DFT (PBEsol) run on perfect crystal of hcp Ru, uniaxial tensile strain perpendicular to (10-15) at 0 K, no Poisson contraction or shear, minimal cell precluding slip, positive in tension finished: stress along the loading direction at 0% strain = -0.5 GPa, stress along the loading direction at 3% strain = 17.9 GPa, stress along the loading direction at 6% strain = 31.9 GPa, stress along the loading direction at 9% strain = 41.8 GPa, stress along the loading direction at 12% strain = 46.5 GPa, stress along the loading direction at 12.75% strain = 45.2 GPa
binary-encounter-Bethe (BEB) theory on Hartree-Fock orbitals with an ωB97M-V threshold run on gaseous Si(SiH3)3, name: tris(silyl)silicon (remark: this method missed its lab check) finished: total electron ionization (EI) cross-section maximum = 16.9 Å²
TASK on r2SCAN geometries run on 3C-SiC (F-43m) with Tl on 3.12% of the C sites (1.5×10²¹ cm⁻³), periodic array of neutral dopants, at the undoped r2SCAN lattice, no spin-orbit coupling (remark: not checked against measurements) finished: theoretical mean energy of the second-lowest minority-spin impurity band in the gap above the valence band edge = 2.13 eV, theoretical bottom of the second-lowest minority-spin impurity band in the forbidden gap, referenced to the valence band top = 1.99 eV, theoretical E_top of the second-lowest minority-spin gap impurity band, referenced to EV = 2.39 eV, filled fraction of the second-lowest in-gap impurity band (minority spin) = 50 %, percentage of the second-lowest minority-spin in-gap impurity band on Tl = 32 %, weight of the second-lowest minority-spin in-gap impurity band on the atoms neighboring Tl = 24 %
RPBE run on CoSi2 (cobalt disilicide) [Fm-3m], additional atom of palladium, on a Co site, having kicked out the Co atom (remark: not checked against measurements) finished: relative formation energy of Pd (most stable site = 0) under extreme Co-rich conditions, at which a native defect forms at no energy cost = 0.10 eV, relative formation energy of Pd (most stable site = 0) under extreme Si-rich conditions, at which a native defect forms at no energy cost = 1.01 eV, ΔEf relative to the most stable Pd site (midpoint chemical potentials) = 0.56 eV
HSE06 on r2SCAN geometries run on In-Ga-O in the amorphous phase (In:Ga at. ratio 1:5), Ga atom (bonded to 4 O; 3.00 Å from the defect) at interstitial H (charge -1; as H on metal; nearest metals Ga at 1.6 Å, Ga at 2.3 Å, Ga at 2.4 Å, Ga at 2.8 Å and Ga at 3.0 Å) (remark: such values missed their lab check; a learned potential made the glass; usually not the lowest form at this charge) finished: C_Q(⁷¹Ga) = -21.3 MHz
LAK ΔSCF on r2SCAN geometries run on amorphous In-Ga-Zn oxide (In:Ga:Zn = 10:1:1), metal with a share of the trapped electrons at interstitial H (charge -1; with two electrons trapped on metals) (remark: not checked against measurements; a learned potential made the glass; without the cell's charged background, about 0.2 eV higher per unit of positive charge; most sites may ionize in a larger cell; some sites aren't minima in HSE06; most sites include a lasting rearrangement of the glass; most sites are probably less stable than at charge +1) finished: mean shift in In 3d core-electron binding energy (ΔCEBE) across 43 sites where the atom is indium, measured from that element's average in the defect-free film = -0.34 eV, In 3d XPS binding-energy shift from the element's average in the defect-free film (lowest of 43 sites occupied by In) = -1.01 eV, In 3d chemical shift with respect to the average In 3d binding energy in the defect-free film, highest of 43 sites where that atom is indium = 0.00 eV, mean In 3d binding energy of the 9 sites bound to 3 O minus that of all In atoms in the defect-free film = -0.41 eV, mean In 3d binding energy of the 27 sites bound to 4 O minus that of all In atoms in the defect-free film = -0.30 eV, mean In 3d binding energy of the 7 sites bound to 5 O minus that of all In atoms in the defect-free film = -0.41 eV
optB86b-vdW on r2SCAN geometries run on RhAl (rhodium aluminide) [Pm-3m], vacancy-assisted Mg migration, substituting for Rh, as a complex with a vacant Rh site (remark: not checked against measurements; an upper bound; activation energies built on it missed their lab check) finished: 3D migration barrier = 3.50 eV, highest transition-state energy among the impurity hops, referenced to the ground-state impurity–vacancy complex = 1.45 eV
DFT (r2SCAN) run on F_O defect in a-In-Zn-O (In/Zn = 1/2), O site originally coordinated by Zn (1.88 Å) and two In (2.03 and 2.05 Å) (remark: a learned potential made the glass; not checked against measurements; one site in one model) finished: Fermi level, counted upwards from the conduction band minimum, at which the ion takes two electrons and parts into a neutral O vacancy and a distant ion (charge +1) = 0.54 eV
BEEF-vdW on rev-vdW-DF2 geometries run on bare rutile GeO2(110), ordered monolayer of the thiol C8H18S (R-SH → RS* + H*, R = octyl, H* on a surface anion) (remark: this kind of calculation missed its lab check; sensitive to the slab's thickness; at one density or more, not every molecule is bonded to the surface; at one density or more, protons moved, so the layer isn't quite the equation's product) finished: surface coverage that minimizes the energy per molecule (out of 2.8, 3.74 and 4.2) = 2.80 molecules/nm²
rev-vdW-DF2 run on reaction Mo((CH3)3CN)2(N(CH3)2)2(g) + 3 SiH2I2(g) → MoSi2(s) + 2 (CH3)3CNH2(g) + 2 CH3NCH2(g) + SiI2(g) + 4 HI(g) (remark: this method missed its lab check, putting depositions too far uphill) finished: electronic energy of reaction = 3.00 eV, reaction free energy at 200 °C with each gas at 1 bar = -0.45 eV, reaction free energy at 300 °C with each gas at 1 bar = -1.12 eV, reaction free energy at 400 °C with each gas at 1 bar = -1.80 eV
DD-PBE0 on HSE06 geometries run on cubic gallium(III) phosphide, Mg_Ga–V_P complex, charge +1, spin 1/2, about C3v symmetry, nucleus: P with 4 Ga at 2.32 to 2.39 Å, 2.32 Å from the atom with the most spin, mean of 3 alike (remark: this charge is never the stable one; the isotropic part lacks core polarization) finished: A_iso(³¹P) = 1.14 MHz, ³¹P anisotropic hyperfine coupling constant b (A∥ = a + 2b) = 6.20 MHz
ωB97M-V/SMD//B3LYP-D4 run on second intermediate of Si–Si bond scission in SiH(SiH3)F–SiH3 (Si cluster model) by aqueous NH2O⁻, 3 further explicit waters, etchant at 1 mol/L, associative path; at this point: with the bond broken and a new group on the center finished: WBI of the Si–Si bond to the leaving group = 0.18, IAO net charge q(Si) of the central atom = 1.18 e, partial charge on the leaving silicon from intrinsic atomic orbital analysis = -0.23 e, Wiberg bond order (WBO) of the new silicon–oxygen bond = 0.70
HISS run on Cl on O's site in amorphous Ga-Zn oxide (Ga:Zn = 2:1), at an O site originally bonded to Ga at 1.84 Å, Ga at 1.86 Å, Ga at 1.87 Å (remark: a learned potential made the glass; not checked against measurements; one site in one model) finished: Fermi level, counted upwards from the conduction band minimum, at which the ion takes two electrons and parts into a neutral O vacancy and a distant ion (charge +1) = -0.93 eV
DFT (r2SCAN) run on NbC [Fm-3m], F trapped at a vacancy of Nb, F next to 5 Nb and 7 C, host C displaced off the lattice sites (remark: not checked against measurements) finished: interstitial F–vacancy binding energy without zero-point correction (positive = attractive) = 3.51 eV, interstitial F–vacancy binding energy including zero-point energy (positive = attractive) = 3.51 eV
rev-vdW-DF2//r2SCAN+rVV10 run on I-covered Si(100) at 5.1 I atoms/nm², starting from the clean p(2×2) buckled-dimer surface, removal of one surface atom as SiI(g), 1.18 nm² slab cell (remark: not checked against measurements; an upper bound) finished: removal energy at the easiest site found, with any ligands taken from the surface = 5.21 eV
r2SCAN+rVV10 run on F/a-HfO2 at 6.7 F atoms nm⁻², C atom (bonded to 2 H, O and C) of intact adsorbed EtOH, adsorbed at an areal density of 0.84/nm² (remark: one small patch, and a learned potential made the glass; the surface is metastable, as it has a lower form; a bond of the surface opens) finished: carbon–hydrogen bond length = 1.09 Å, carbon–oxygen bond length = 1.45 Å, interatomic distance between bonded C atoms = 1.51 Å, height above the topmost non-hydrogen atom of the adsorbate-free surface = 0.5 Å